First-principles data

Calculations on a neutral C interstitial in WPt12 [Im-3] (26-atom cell, W-rich) with r2SCAN+SOC (remark: doubtful: it includes the strain energy of another functional's geometry) yield a defect formation energy of 1.96 eV.
Calculations on a neutral Sc vacancy in Sc3PtGa5 [P-62m] (27-atom cell, from the pure elements) with DFT-PBEsol yield a defect formation energy of 3.40 eV.
Calculations on V_{La}⁰ (next to 5 Ga and 2 Sn) in La₄Ga₃Sn [Pmm2, no. 25] (32-atom simulation cell, with respect to the elemental phases) with DFT-r2SCAN yield a defect formation energy of 3.00 eV.
With SCAN+rVV10, we obtain for Inᵢ⁰ in In₅Ga₃As₈ [Pm, no. 6] (32-atom simulation cell, with respect to the elemental phases) (remark: doubtful: it includes the strain energy of another functional's geometry) a defect formation energy of 2.86 eV.
With PET-OMat-S (machine-learned potential), we obtain for Sn_{Te}⁰ in Ag₂ZnSnS₂Te₂ [Fmm2, no. 42] (32-atom simulation cell, with respect to the elemental phases) a defect formation energy of 0.37 eV.
With DFT-r2SCAN, we obtain for a neutral Al vacancy (site 1 of 2) in BaPtAl2 [R3m] (32-atom cell, from the pure elements) (remark: doubtful) a defect formation energy of 1.62 eV.
With r2SCAN+SOC, we obtain for V_{Y}⁰ in Y₃PtPd₂In₃ [P31m, no. 157] (27-atom simulation cell, with respect to the elemental phases) (remark: doubtful: it includes the strain energy of another functional's geometry) a defect formation energy of 3.28 eV.
With DFT (LDA), we obtain for V_{In}⁰ (site 2 of 4) in In₂AlN₃ [P3m1, no. 156] (36-atom simulation cell, with respect to the elemental phases) (remark: doubtful: it includes the strain energy of another functional's geometry) a defect formation energy of 6.87 eV.
Calculations on V_{In}⁰ (8-fold site) in Y₃In₄ [R-3, no. 148] (Y-rich environment, 28 atoms per supercell) with DFT-PBEsol yield a defect formation energy of 0.42 eV.
Calculations on V_{Sb}⁰ (next to 10 Ti) in Ti₁₀AuSb₅ [C2, no. 5] (32-atom simulation cell, with respect to the elemental phases) with optPBE-vdW (remark: doubtful: it includes the strain energy of another functional's geometry) yield a defect formation energy of 3.55 eV.
With DFT-PBEsol, we obtain for v_{V}⁰ in VRhSb [F-43m, no. 216] (24-atom simulation cell, with respect to the elemental phases) a defect formation energy of -0.23 eV.
Calculations on Hᵢ⁰ in Zr₂Ta₂WC₅ [C2/m, no. 12] (30-atom simulation cell, with respect to the elemental phases) with DFT-PBEsol (remark: doubtful: it relaxed to a cell whose proportions differ from the given one's by over 8%) yield a defect formation energy of 1.40 eV.
Calculations on V_{Pd}⁰ (next to 4 Bi and 8 Pd) in MnPd₆Bi [P4/mmm, no. 123] (32-atom simulation cell, with respect to the elemental phases) with DFT-r2SCAN yield a defect formation energy of 0.58 eV.
With DFT-r2SCAN, we obtain for Ga_{P}⁰ (site 2 of 4) in Ga₃AlN₂P₂ [P1, no. 1] (32-atom simulation cell, with respect to the elemental phases) a defect formation energy of 3.04 eV.
With PET-OMat-S+D3(BJ) (machine-learned potential), we obtain for V_{Se}⁰ (site 1 of 2) in InGa₃Te₂Se₂ [R3m, no. 160] (32-atom simulation cell, with respect to the elemental phases) a defect formation energy of 2.57 eV.
Calculations on Liᵢ⁰ in Zn₅Se₄Te [Imm2, no. 44] (30-atom simulation cell, with respect to the elemental phases) with DFT (LDA) (remark: doubtful: it includes the strain energy of another functional's geometry) yield a defect formation energy of 0.14 eV.
Calculations on Hfᵢ⁰ in Hf₅S₆Se₂Te₂ [Cm, no. 8] (30-atom simulation cell, with respect to the elemental phases) with PET-OMat-S+D3(BJ) (machine-learned potential) yield a defect formation energy of -1.24 eV.
Calculations on a neutral Ge vacancy (site 3 of 3) in Sn2Ge3SSe4 [Cm] (30-atom cell, from the pure elements) with DFT (LDA) (remark: doubtful: it includes the strain energy of another functional's geometry) yield a defect formation energy of 0.62 eV.
With r2SCAN+D3(BJ), we obtain for v_{O}⁰ (site 3 of 3) in KVS₂O₈ [C2/m, no. 12] (36-atom simulation cell, with respect to the elemental phases) (remark: doubtful: it includes the strain energy of another functional's geometry) a defect formation energy of 3.31 eV.
With OFR2, we obtain for a neutral Sb vacancy (next to 3 Cu) in Ba2PtCuSb2 [P-6m2] (24-atom cell, from the pure elements) (remark: doubtful: it includes the strain energy of another functional's geometry) a defect formation energy of 2.99 eV.
Calculations on V_{Sc}⁰ (16-fold site) in ScFe₃ [R-3m, no. 166] (Fe-rich environment, 36 atoms per supercell) with DFT-PBEsol yield a defect formation energy of 3.43 eV.
Calculations on a neutral O interstitial in RaHfO3 [Pm-3m] (35-atom cell, from the pure elements) with DFT-r2SCAN yield a defect formation energy of 4.04 eV.
With DFT-r2SCAN, we obtain for Mg_{Ni}⁰ in Mg₂Ni₃B [R-3m, no. 166] (24-atom simulation cell, with respect to the elemental phases) a defect formation energy of 1.41 eV.
With r2SCAN+SOC, we obtain for V_{Al}⁰ in RuPtAl₂ [P4/mmm, no. 123] (32-atom simulation cell, with respect to the elemental phases) (remark: doubtful: it includes the strain energy of another functional's geometry) a defect formation energy of 2.80 eV.